Relaxed structures from a DFT study of interstitial C near the interface of Al2O3 on 4H-SiC(0001)

They can include metastable forms and reference structures, such as a clean host or a free molecule. Learned potentials proposed many of the starting structures, and made any amorphous part.

A periodic cell (Al50C76H4O81Si75, charge -1, net moment 1 μB), relaxed in r2SCAN:
286
Lattice="11.0974 0 0 -0.4268 11.0892 0 0.2194 0.2714 24.2736" pbc="T T T"
C 8.153 0.78 0.125
C 10.3 3.061 0.218
C 7.288 3.73 0.215
C 4.255 4.421 0.177
C 6.458 6.639 0.222
C 0.408 8.187 0.216
C 5.56 9.612 0.175
C 0.029 0.073 0.294
C 5.149 1.498 0.315
C 3.401 7.499 0.264
C 8.652 8.895 0.26
C 2.559 10.461 0.273
C 2.186 2.318 0.374
C 1.266 5.215 0.375
C 9.432 5.96 0.428
Si 6.46 0.247 0.802
Si 8.58 2.503 0.791
Si 5.582 3.252 0.84
Si 4.712 6.173 0.759
Si 6.864 8.383 0.786
Si 0.433 1.822 0.883
Si 7.703 5.431 0.902
Si 1.678 6.996 0.862
Si 3.896 9.191 0.89
Si 0.847 9.879 0.88
Si 8.973 10.665 0.857
Si 3.464 1.054 0.977
Si 2.612 4.035 1.002
Si 10.678 4.72 1.048
Si 9.886 7.679 0.991
C 6.446 0.277 2.724
C 8.578 2.502 2.726
C 5.579 3.248 2.748
C 4.711 6.206 2.701
C 6.884 8.419 2.709
C 3.449 1.038 2.822
C 0.468 1.784 2.779
C 2.595 4.004 2.848
C 7.709 5.451 2.788
C 1.728 6.946 2.771
C 9.857 7.685 2.843
C 3.866 9.185 2.768
C 0.891 9.906 2.774
C 8.999 10.648 2.756
C 10.695 4.72 2.88
Si 1.733 0.539 3.419
Si 9.847 1.283 3.397
Si 6.87 2.008 3.366
Si 3.891 2.768 3.436
Si 8.974 4.214 3.434
Si 5.995 4.975 3.387
Si 3.024 5.739 3.415
Si 8.136 7.183 3.408
Si 5.163 7.927 3.353
Si 2.164 8.671 3.407
Si 10.276 9.421 3.417
Si 7.293 10.142 3.377
Si 4.32 10.89 3.41
Si 0.888 3.491 3.463
Si 0.038 6.457 3.46
C 1.74 0.535 5.308
C 9.853 1.28 5.298
C 6.865 2.008 5.275
C 3.884 2.755 5.317
C 0.894 3.488 5.338
C 8.989 4.223 5.319
C 6.002 4.973 5.285
C 3.025 5.72 5.309
C 0.038 6.449 5.335
C 8.139 7.188 5.299
C 5.159 7.926 5.262
C 2.168 8.665 5.299
C 10.278 9.417 5.302
C 7.291 10.141 5.277
C 4.306 10.885 5.297
Si 6.44 0.282 5.917
Si 3.451 1.027 5.935
Si 0.464 1.763 5.948
Si 8.563 2.5 5.934
Si 5.596 3.247 5.925
Si 2.604 3.989 5.945
Si 7.711 5.463 5.927
Si 4.735 6.208 5.924
Si 1.746 6.943 5.947
Si 9.848 7.689 5.931
Si 6.86 8.419 5.918
Si 3.881 9.155 5.917
Si 0.888 9.895 5.93
Si 8.994 10.643 5.923
Si 10.703 4.72 5.952
C 6.431 0.274 7.799
C 3.451 1.024 7.816
C 0.472 1.76 7.832
C 8.562 2.498 7.821
C 5.601 3.247 7.809
C 2.607 3.982 7.826
C 10.708 4.716 7.833
C 7.725 5.466 7.806
C 4.739 6.203 7.81
C 1.745 6.932 7.827
C 9.851 7.689 7.807
C 6.858 8.416 7.804
C 3.877 9.149 7.803
C 0.89 9.884 7.807
C 8.994 10.641 7.806
Si 8.123 0.769 8.447
Si 5.166 1.518 8.441
Si 4.319 4.475 8.448
Si 9.429 5.969 8.449
Si 8.563 8.914 8.443
Si 2.594 10.38 8.442
Si 10.712 11.115 8.443
Si 2.186 2.261 8.477
Si 10.272 2.983 8.455
Si 7.302 3.757 8.465
Si 1.326 5.204 8.469
Si 6.45 6.689 8.456
Si 3.454 7.426 8.452
Si 0.46 8.161 8.459
Si 5.579 9.639 8.459
C 8.098 0.76 10.336
C 5.167 1.526 10.309
C 10.26 2.973 10.339
C 4.328 4.47 10.332
C 9.451 5.987 10.317
C 6.463 6.682 10.339
C 3.445 7.409 10.342
C 8.557 8.921 10.32
C 2.588 10.372 10.32
C 10.715 11.102 10.324
C 2.2 2.266 10.398
C 7.314 3.777 10.375
C 1.333 5.187 10.367
C 0.467 8.148 10.357
C 5.562 9.622 10.358
Si 0.47 1.746 10.925
Si 8.535 2.479 10.915
Si 5.607 3.243 10.939
Si 10.698 4.721 10.94
Si 4.76 6.197 10.945
Si 8.978 10.644 10.906
Si 6.379 0.258 11.007
Si 3.479 0.996 10.965
Si 2.643 4.003 11.006
Si 7.783 5.521 11.035
Si 1.742 6.903 10.974
Si 9.842 7.71 10.974
Si 6.855 8.402 10.998
Si 3.851 9.126 10.953
Si 0.895 9.87 10.965
H 0.471 1.681 12.398
H 4.746 6.197 12.432
O 10.641 4.728 12.527
O 9.044 10.735 12.54
O 6.146 0.22 12.618
O 3.585 0.871 12.576
O 8.411 2.396 12.566
O 5.629 3.233 12.596
O 1.825 6.891 12.637
O 9.721 7.905 12.628
O 6.884 8.257 12.595
O 3.701 9.156 12.611
O 0.866 9.696 12.619
O 2.846 4.152 12.667
O 8.031 5.7 12.667
Al 4.179 10.765 13.458
Al 8.081 7.423 13.579
Al 9.524 1.101 13.743
Al 9.425 4.278 13.697
Al 2.053 8.504 13.662
Al 10.055 9.466 13.685
Al 7.006 2.521 13.847
Al 4.182 3.183 13.811
Al 2.578 5.515 13.948
O 10.307 2.698 14.101
O 10.357 11.124 14.457
O 7.872 3.898 14.606
O 8.636 8.911 14.618
O 2.691 10.063 14.636
O 7.98 1.092 14.657
O 1.779 1.491 14.782
O 5.543 2.401 14.834
O 4.085 4.763 14.781
O 2.811 7.168 14.755
O 0.434 8.89 14.832
C 3.134 1.931 14.907
Al 0.949 10.789 14.876
Al 0.655 2.854 15.036
O 1.309 4.563 14.99
O 9.837 5.388 15.056
O 5.073 10.61 15.143
O 7.582 6.845 15.26
Al 7.055 0.191 15.807
Al 7.933 5.196 15.807
Al 0.185 5.533 16.018
Al 4.628 1.469 16.11
Al 3.806 9.703 16.122
Al 8.1 8.424 16.233
Al 4.539 4.517 16.465
Al 2.849 7.231 16.513
O 10.945 2.44 16.618
O 0.979 6.943 16.665
Al 0.352 8.648 16.692
O 0.564 10.7 16.68
O 6.346 4.501 16.817
O 4.543 8.067 16.81
O 2.31 8.929 16.942
O 7.315 10.046 16.887
O 6.337 1.353 16.982
O 9.66 8.476 17.179
O 3.517 11.142 17.179
O 4.248 2.929 17.277
O 8.975 5.148 17.33
O 3.284 5.625 17.32
Al 0.225 1.004 17.571
Al 6.777 2.938 17.695
O 0.394 4.717 17.658
O 7.275 7.478 17.732
Al 10.032 3.622 17.76
Al 1.932 10.52 17.897
O 8.502 2.684 18.089
Al 5.612 7.817 18.211
O 1.851 1.209 18.363
Al 1.916 5.2 18.44
Al 8.666 6.553 18.364
Al 3.341 2.178 18.569
O 0.54 9.075 18.642
O 9.653 11.261 18.553
Al 7.069 10.363 18.672
O 5.508 9.508 18.911
Al 9.865 9.144 19.002
O 10.632 2.634 19.214
O 2.413 3.602 19.236
Al 9.126 1.504 19.392
O 6.169 3.481 19.394
O 4.582 1.225 19.543
O 5.353 6.48 19.516
O 9.806 7.307 19.467
O 2.595 10.092 19.463
O 7.361 0.849 19.581
O 8.146 9.354 19.612
O 1.667 6.459 19.709
Al 4.254 10.51 19.654
O 8.139 5.548 19.755
Al 1.745 8.434 19.839
Al 6.481 5.141 19.929
Al 1.029 2.843 20.078
Al 5.921 2.067 20.471
O 3.38 8.16 20.56
Al 9.409 6.304 20.931
O 10.183 9.74 20.946
O 1.502 1.379 21.041
Al 4.404 6.911 21.046
O 9.604 1.206 21.206
O 0.666 4.174 21.18
Al 1.48 5.814 21.434
Al 8.498 9.204 21.402
O 4.5 10.343 21.433
Al 11.134 0.296 21.488
O 1.343 9.036 21.544
O 4.421 2.584 21.635
O 3.404 5.493 21.611
O 8.257 7.416 21.72
O 7.189 2.348 21.82
O 6.444 5.163 21.778
O 10.988 6.827 21.765
O 5.705 7.891 21.858
O 9.231 4.69 22.018
Al 3.009 9.345 22.012
O 7.259 10.374 21.982
Al 2.984 1.452 22.107
Al 8.25 0.957 22.381
Al 7.638 3.968 22.522
Al -0.027 8.506 22.549
Al 5.735 9.613 22.476
Al 3.914 4.077 22.617
Al 6.86 6.795 22.566
Al 10.827 4.186 22.721
O 2.726 10.965 23.023
O 0.357 0.352 23.144
O 3.493 8.05 23.11
O 9.355 9.145 23.12
O 2.579 2.816 23.175
O 1.214 5.239 23.221
H 5.344 1.765 23.495
H 9.706 6.278 23.614

A periodic cell (Al50C76H4O81Si75, charge -1, net moment 1 μB), relaxed in r2SCAN:
286
Lattice="11.0974 0 0 -0.4268 11.0892 0 0.2194 0.2714 24.2736" pbc="T T T"
C 8.173 0.775 0.137
C 10.314 3.066 0.225
C 7.306 3.73 0.221
C 4.272 4.423 0.175
C 6.478 6.642 0.235
C 0.429 8.193 0.206
C 5.577 9.609 0.188
C 0.044 0.075 0.297
C 5.165 1.501 0.317
C 3.419 7.497 0.294
C 8.669 8.899 0.266
C 2.577 10.463 0.274
C 2.202 2.321 0.376
C 1.283 5.221 0.373
C 9.451 5.965 0.427
Si 6.476 0.248 0.803
Si 8.596 2.503 0.793
Si 5.599 3.255 0.839
Si 4.731 6.174 0.766
Si 6.883 8.385 0.796
Si 0.447 1.826 0.88
Si 7.722 5.433 0.904
Si 1.692 7.001 0.867
Si 3.912 9.194 0.9
Si 0.864 9.883 0.878
Si 8.991 10.666 0.865
Si 3.481 1.057 0.975
Si 2.628 4.041 0.996
Si 10.696 4.726 1.049
Si 9.907 7.685 0.985
C 6.459 0.285 2.725
C 8.591 2.51 2.728
C 5.593 3.258 2.748
C 4.727 6.214 2.707
C 6.898 8.428 2.716
C 3.463 1.047 2.822
C 0.481 1.793 2.777
C 2.608 4.015 2.844
C 7.724 5.46 2.79
C 1.739 6.956 2.776
C 9.873 7.694 2.841
C 3.88 9.195 2.776
C 0.905 9.914 2.772
C 9.014 10.655 2.761
C 10.708 4.731 2.881
Si 1.747 0.548 3.412
Si 9.86 1.292 3.393
Si 6.883 2.018 3.362
Si 3.904 2.779 3.429
Si 8.987 4.224 3.431
Si 6.009 4.986 3.386
Si 3.037 5.75 3.412
Si 8.152 7.193 3.406
Si 5.176 7.938 3.355
Si 2.177 8.681 3.407
Si 10.291 9.429 3.416
Si 7.307 10.152 3.377
Si 4.335 10.901 3.409
Si 0.901 3.501 3.456
Si 0.051 6.468 3.459
C 1.751 0.549 5.3
C 9.862 1.295 5.291
C 6.874 2.024 5.271
C 3.894 2.772 5.311
C 0.904 3.504 5.33
C 8.999 4.239 5.316
C 6.013 4.991 5.284
C 3.037 5.737 5.304
C 0.05 6.465 5.334
C 8.151 7.204 5.298
C 5.17 7.942 5.266
C 2.181 8.681 5.3
C 10.292 9.431 5.302
C 7.303 10.156 5.276
C 4.319 10.901 5.294
Si 6.453 0.299 5.909
Si 3.462 1.043 5.919
Si 0.472 1.777 5.931
Si 8.572 2.517 5.923
Si 5.606 3.266 5.915
Si 2.614 4.007 5.933
Si 10.712 4.736 5.942
Si 7.721 5.481 5.923
Si 4.744 6.226 5.921
Si 1.758 6.96 5.942
Si 9.859 7.704 5.927
Si 6.871 8.436 5.916
Si 3.893 9.174 5.917
Si 0.902 9.912 5.927
Si 9.006 10.658 5.915
C 6.443 0.298 7.791
C 3.461 1.046 7.797
C 0.475 1.777 7.809
C 8.569 2.52 7.809
C 5.608 3.273 7.8
C 2.612 4.006 7.814
C 10.713 4.737 7.821
C 7.731 5.489 7.803
C 4.744 6.228 7.809
C 1.757 6.953 7.824
C 9.86 7.709 7.801
C 6.867 8.439 7.803
C 3.887 9.177 7.809
C 0.905 9.906 7.808
C 9.004 10.66 7.798
Si 8.138 0.791 8.433
Si 5.174 1.543 8.416
Si 2.187 2.278 8.435
Si 10.28 3.003 8.433
Si 4.323 4.5 8.436
Si 9.435 5.99 8.443
Si 0.47 8.18 8.448
Si 8.573 8.935 8.438
Si 2.608 10.415 8.443
Si 10.719 11.135 8.431
Si 7.31 3.78 8.453
Si 1.325 5.227 8.455
Si 6.454 6.713 8.454
Si 3.462 7.456 8.455
Si 5.593 9.666 8.456
C 8.117 0.786 10.322
C 5.173 1.558 10.28
C 2.19 2.284 10.332
C 10.268 2.991 10.311
C 4.321 4.495 10.328
C 9.45 6.008 10.311
C 6.458 6.712 10.335
C 0.477 8.169 10.339
C 8.568 8.943 10.314
C 2.605 10.429 10.339
C 10.723 11.122 10.312
C 7.32 3.802 10.367
C 1.321 5.212 10.355
C 3.452 7.456 10.352
C 5.582 9.664 10.36
Si 3.48 1.072 10.937
Si 0.473 1.768 10.899
Si 8.553 2.505 10.894
Si 5.617 3.272 10.913
Si 2.613 4.003 10.935
Si 10.681 4.732 10.94
Si 4.757 6.227 10.945
Si 0.905 9.89 10.943
Si 8.993 10.662 10.907
Si 6.403 0.306 10.969
Si 7.778 5.552 11.033
Si 1.747 6.928 10.96
Si 9.853 7.729 10.963
Si 6.868 8.431 10.998
Si 3.874 9.183 10.966
H 0.508 1.726 12.372
H 4.728 6.202 12.433
O 10.559 4.672 12.52
O 9.068 10.745 12.539
O 6.194 0.379 12.596
O 3.609 1.169 12.596
O 8.441 2.424 12.55
O 5.609 3.204 12.579
O 2.735 4.01 12.606
O 1.829 6.883 12.621
O 9.745 7.91 12.614
O 6.906 8.303 12.595
O 3.756 9.302 12.613
O 0.892 9.699 12.582
O 7.984 5.733 12.655
Al 4.009 2.951 13.542
Al 4.249 10.912 13.495
Al 8.105 7.438 13.563
Al 6.901 2.344 13.731
Al 9.352 4.108 13.675
Al 2.014 8.537 13.676
Al 10.153 9.457 13.693
Al 9.558 1.062 13.76
Al 2.542 5.482 13.891
O 10.333 2.632 14.138
O 10.473 11.139 14.405
O 5.084 1.858 14.544
O 7.952 1.032 14.606
O 7.725 3.774 14.551
O 4.011 4.562 14.572
O 8.69 8.927 14.613
O 2.715 10.18 14.6
O 2.859 7.153 14.71
O 2.031 1.695 14.842
O 0.467 8.815 14.764
O 1.277 4.582 14.938
Al 1.085 11.073 14.88
O 9.75 5.225 15.042
Al 0.718 2.825 15.064
O 5.153 10.468 15.137
O 7.623 6.833 15.231
Al 7.9 5.131 15.746
Al 6.664 11.229 15.812
Al 0.119 5.495 15.972
Al 3.833 9.586 16.06
Al 4.662 1.309 16.19
Al 8.13 8.403 16.216
Al 4.501 4.569 16.279
Al 2.785 7.187 16.471
O 10.973 2.389 16.638
O 0.918 6.919 16.581
Al 0.355 8.646 16.594
O 0.596 10.702 16.622
O 6.317 4.513 16.692
O 4.534 8.001 16.81
O 2.29 8.881 16.835
O 6.326 1.42 16.866
O 7.353 10.04 16.907
C 3.923 2.899 16.978
O 3.501 11.037 17.06
O 3.234 5.615 17.229
O 9.687 8.485 17.152
O 8.925 5.119 17.317
Al 0.261 0.961 17.593
O 0.351 4.698 17.608
Al 6.689 3.006 17.745
Al 9.994 3.583 17.724
O 7.301 7.47 17.709
Al 1.932 10.436 17.874
O 8.464 2.629 18.003
O 4.67 3.28 18.171
Al 5.628 7.755 18.192
Al 8.694 6.541 18.344
Al 1.898 5.13 18.388
O 1.85 1.062 18.453
Al 3.314 2.111 18.649
O 0.581 9.087 18.614
O 9.665 11.228 18.553
Al 7.107 10.295 18.692
O 5.551 9.437 18.914
Al 9.904 9.132 18.98
O 10.57 2.637 19.224
O 2.301 3.548 19.231
Al 9.098 1.485 19.352
O 9.859 7.301 19.433
O 2.712 9.933 19.354
O 5.39 6.441 19.52
O 7.364 0.789 19.556
O 4.605 1.11 19.584
O 6.49 3.452 19.574
O 8.189 9.307 19.622
O 1.68 6.414 19.661
Al 4.313 10.419 19.695
O 8.184 5.596 19.768
Al 1.773 8.388 19.824
Al 6.551 5.14 19.983
Al 0.953 2.84 20.11
Al 5.942 2.029 20.49
O 3.359 8.073 20.633
Al 9.45 6.318 20.916
Al 4.442 6.857 21.047
O 10.205 9.716 20.965
O 1.482 1.385 21.062
O 9.594 1.172 21.195
O 0.643 4.182 21.197
Al 1.506 5.798 21.407
Al 8.519 9.19 21.409
Al 11.131 0.285 21.489
O 1.363 9.081 21.515
O 4.509 10.264 21.461
O 4.42 2.566 21.616
O 3.419 5.454 21.602
O 11.03 6.844 21.744
O 8.297 7.409 21.737
O 6.472 5.161 21.815
O 7.178 2.286 21.887
O 5.726 7.85 21.872
O 9.233 4.692 22.029
Al 3.02 9.302 22.038
O 7.265 10.342 21.987
Al 2.977 1.444 22.107
Al 8.264 0.923 22.397
Al 7.653 3.934 22.525
Al -0.006 8.532 22.522
Al 5.753 9.567 22.499
Al 3.932 4.056 22.614
Al 6.903 6.782 22.584
Al 10.826 4.208 22.736
O 2.742 10.961 23.026
O 0.36 0.347 23.148
O 3.512 8.036 23.147
O 9.37 9.156 23.13
O 2.596 2.812 23.178
O 1.224 5.249 23.221
H 5.361 1.766 23.497
H 9.719 6.285 23.613

A periodic cell (Al50C76H4O81Si75, charge -1, net moment 1 μB), relaxed in r2SCAN:
286
Lattice="11.0974 0 0 -0.4268 11.0892 0 0.2194 0.2714 24.2736" pbc="T T T"
C 8.169 0.777 0.118
C 10.311 3.063 0.214
C 7.299 3.729 0.206
C 4.267 4.426 0.156
C 6.473 6.638 0.217
C 0.424 8.196 0.203
C 5.581 9.604 0.2
C 0.044 0.078 0.282
C 5.164 1.5 0.31
C 3.414 7.492 0.293
C 8.664 8.896 0.261
C 2.574 10.467 0.279
C 2.203 2.325 0.36
C 1.274 5.22 0.354
C 9.444 5.965 0.422
Si 6.476 0.25 0.798
Si 8.591 2.504 0.782
Si 5.592 3.257 0.829
Si 4.728 6.172 0.76
Si 6.884 8.378 0.797
Si 0.447 1.829 0.87
Si 7.717 5.432 0.895
Si 1.684 6.999 0.862
Si 3.911 9.192 0.901
Si 0.859 9.885 0.876
Si 8.987 10.667 0.851
Si 3.479 1.062 0.972
Si 2.624 4.045 0.981
Si 10.69 4.725 1.036
Si 9.902 7.684 0.982
C 6.454 0.289 2.723
C 8.584 2.513 2.721
C 5.586 3.262 2.743
C 4.722 6.215 2.704
C 6.893 8.426 2.718
C 3.457 1.053 2.819
C 0.477 1.796 2.77
C 2.603 4.019 2.834
C 7.717 5.461 2.785
C 1.732 6.957 2.772
C 9.867 7.696 2.839
C 3.874 9.197 2.776
C 0.898 9.918 2.771
C 9.008 10.658 2.752
C 10.703 4.732 2.873
Si 1.741 0.553 3.41
Si 9.854 1.296 3.387
Si 6.876 2.022 3.361
Si 3.896 2.785 3.428
Si 8.982 4.227 3.426
Si 6.003 4.988 3.385
Si 3.031 5.752 3.41
Si 8.146 7.193 3.405
Si 5.17 7.938 3.357
Si 2.169 8.683 3.406
Si 10.283 9.432 3.412
Si 7.3 10.154 3.374
Si 4.328 10.906 3.409
Si 0.897 3.506 3.451
Si 0.045 6.469 3.457
C 1.745 0.556 5.3
C 9.855 1.301 5.29
C 6.865 2.03 5.274
C 3.885 2.779 5.314
C 0.899 3.511 5.33
C 8.993 4.245 5.315
C 6.004 4.995 5.287
C 3.03 5.741 5.307
C 0.043 6.471 5.333
C 8.142 7.207 5.298
C 5.161 7.945 5.27
C 2.173 8.685 5.3
C 10.283 9.437 5.299
C 7.293 10.161 5.277
C 4.31 10.907 5.298
Si 6.443 0.305 5.914
Si 3.453 1.051 5.927
Si 0.467 1.786 5.933
Si 8.564 2.523 5.925
Si 5.595 3.272 5.923
Si 2.607 4.014 5.942
Si 10.707 4.743 5.945
Si 7.713 5.485 5.925
Si 4.736 6.228 5.93
Si 1.75 6.963 5.947
Si 9.85 7.709 5.924
Si 6.862 8.44 5.918
Si 3.883 9.179 5.92
Si 0.894 9.919 5.924
Si 8.997 10.664 5.914
C 6.431 0.305 7.8
C 3.448 1.058 7.812
C 0.469 1.79 7.815
C 8.557 2.529 7.812
C 5.593 3.28 7.812
C 2.605 4.015 7.829
C 10.708 4.748 7.826
C 7.72 5.494 7.807
C 4.734 6.231 7.823
C 1.748 6.96 7.832
C 9.849 7.716 7.797
C 6.856 8.444 7.807
C 3.877 9.185 7.813
C 0.896 9.916 7.804
C 8.994 10.668 7.797
Si 8.128 0.799 8.436
Si 5.162 1.553 8.434
Si 10.269 3.015 8.433
Si 9.426 5.997 8.444
Si 0.457 8.192 8.443
Si 8.564 8.942 8.436
Si 2.598 10.422 8.449
Si 10.712 11.146 8.426
Si 2.178 2.296 8.459
Si 7.292 3.786 8.462
Si 4.312 4.505 8.467
Si 1.322 5.235 8.476
Si 6.445 6.717 8.463
Si 3.455 7.464 8.465
Si 5.581 9.67 8.463
C 8.108 0.795 10.328
C 5.156 1.565 10.303
C 10.255 3.008 10.307
C 9.439 6.017 10.312
C 0.459 8.189 10.324
C 8.558 8.952 10.311
C 2.593 10.437 10.347
C 10.715 11.138 10.304
C 2.178 2.312 10.376
C 7.294 3.807 10.373
C 4.309 4.503 10.372
C 1.32 5.226 10.386
C 6.452 6.715 10.35
C 3.445 7.468 10.362
C 5.571 9.665 10.37
Si 3.462 1.08 10.949
Si 0.45 1.783 10.894
Si 8.538 2.524 10.886
Si 10.676 4.748 10.947
Si 0.89 9.902 10.939
Si 8.989 10.668 10.898
Si 6.391 0.307 10.969
Si 5.594 3.274 10.987
Si 2.615 4.032 11.02
Si 7.771 5.543 11.031
Si 4.747 6.239 10.969
Si 1.729 6.958 10.967
Si 9.844 7.739 10.958
Si 6.864 8.435 11.003
Si 3.861 9.191 10.984
H 0.444 1.734 12.372
O 8.43 2.466 12.539
O 10.549 4.686 12.523
H 4.726 6.227 12.46
O 9.1 10.747 12.529
O 6.182 0.352 12.596
O 3.553 1.142 12.614
O 5.586 3.183 12.637
O 1.773 6.981 12.602
O 9.737 7.915 12.611
O 6.919 8.293 12.6
O 3.728 9.317 12.64
O 0.873 9.717 12.585
O 2.768 4.046 12.722
O 7.999 5.683 12.668
Al 4.238 10.959 13.504
Al 8.119 7.428 13.566
Al 1.995 8.504 13.625
Al 9.613 1.123 13.681
Al 6.883 2.344 13.702
Al 9.27 4.222 13.661
Al 10.19 9.475 13.677
Al 3.738 2.759 13.804
O 10.284 2.716 14.134
Al 2.613 5.349 14.116
O 10.551 11.201 14.35
O 8.015 0.98 14.485
O 5.074 1.731 14.532
O 7.666 3.765 14.607
O 8.708 8.936 14.623
O 2.751 10.289 14.637
O 2.083 1.88 14.727
O 2.882 7.094 14.693
O 0.48 8.746 14.757
Al 1.148 11.211 14.863
Al 0.661 2.918 15.039
O 3.795 4.222 15.026
O 1.174 4.654 14.979
O 9.673 5.393 14.972
O 7.527 6.848 15.211
O 5.217 10.495 15.221
Al 6.947 11.018 15.683
Al 7.68 5.136 15.79
Al 0.003 5.613 15.929
Al 3.837 9.681 16.097
Al 5.135 1.104 16.159
Al 8.165 8.309 16.218
Al 2.905 7.28 16.431
O 10.982 2.431 16.593
Al 0.376 8.669 16.571
O 0.613 10.791 16.576
O 0.97 6.927 16.707
O 6.778 1.178 16.809
O 4.568 8.113 16.782
O 2.306 8.953 16.805
Al 4.242 4.272 16.878
O 6.218 4.503 16.861
O 7.434 9.873 16.897
O 9.739 8.45 17.114
O 3.51 11.2 17.091
O 4.825 2.489 17.156
O 8.806 5.063 17.246
O 3.174 5.815 17.305
Al 0.257 1.053 17.636
Al 6.715 2.87 17.647
O 0.147 4.831 17.571
Al 9.959 3.589 17.683
O 7.317 7.387 17.705
Al 1.861 10.454 17.872
O 8.486 2.665 18.114
Al 1.604 5.624 18.227
Al 5.654 7.734 18.161
O 1.891 1.106 18.408
Al 3.647 1.708 18.385
Al 8.637 6.409 18.36
O 9.664 11.209 18.507
C 3.277 3.561 18.555
O 0.579 9.141 18.593
Al 7.143 10.299 18.657
Al 9.892 9.074 18.927
O 5.603 9.396 18.911
O 10.707 2.544 19.104
O 2.1 4.095 19.141
O 2.703 10.01 19.328
Al 9.144 1.461 19.356
O 6.227 3.382 19.405
O 9.819 7.221 19.392
O 5.379 6.443 19.497
O 7.447 0.764 19.565
O 4.8 0.933 19.56
O 8.214 9.287 19.599
O 1.581 6.655 19.709
O 8.14 5.473 19.775
Al 4.346 10.243 19.788
Al 6.467 5.054 19.9
Al 1.784 8.49 19.852
Al 1.082 2.888 19.988
Al 5.955 1.98 20.465
O 3.454 8.211 20.578
Al 9.418 6.279 20.916
O 1.519 1.424 21.019
Al 4.427 6.889 21.008
O 10.227 9.717 20.97
O 9.629 1.2 21.18
O 0.633 4.169 21.157
Al 1.462 5.818 21.38
Al 8.532 9.177 21.389
Al 11.164 0.312 21.464
O 1.39 9.083 21.541
O 4.529 10.28 21.549
O 4.427 2.546 21.598
O 3.388 5.494 21.565
O 8.265 7.391 21.696
O 7.202 2.299 21.826
O 6.431 5.118 21.768
O 10.98 6.847 21.754
O 5.714 7.847 21.873
O 9.231 4.68 22.027
O 7.287 10.337 21.977
Al 2.99 1.465 22.087
Al 3.03 9.334 22.104
Al 8.282 0.927 22.365
Al 7.643 3.934 22.506
Al -0.019 8.537 22.516
Al 5.791 9.555 22.526
Al 3.935 4.076 22.573
Al 6.879 6.75 22.553
Al 10.834 4.175 22.71
O 2.716 10.984 23.032
O 0.349 0.347 23.13
O 3.49 8.013 23.143
O 9.356 9.124 23.122
O 2.599 2.826 23.163
O 1.212 5.246 23.199
H 5.353 1.766 23.49
H 9.72 6.285 23.609
